Computed values

Compound, Symmetry, System, Method, Result
gallium aluminum phosphide GaAl₂P₃, P3m1, same cell size and shape as InAl₂P₃, PBE+D3(BJ), calculated smallest direct gap 1.683 eV
GeBiSbSe4, I-4m2, -, LDA, atomic volume 25.8 A^3/atom